Computed values

Ti(CH3)2Cp adsorbed on Si/Ti-terminated Ti5Si3(0001) | rev-vdW-DF2 (remark: the program warned about an electronic state) | d(Ti_ads–Si_surf), shortest 2.62 Å | shortest Ti(adsorbate)–Ti(surface) bond length 2.69 Å | d(C_ads–Ti_surf), shortest 2.19 Å | d(H_ads–Ti_surf), shortest 2.13 Å | longest Ti–C bond in the adsorbed species 2.56 Å | longest intra-adsorbate C-C bond length 1.55 Å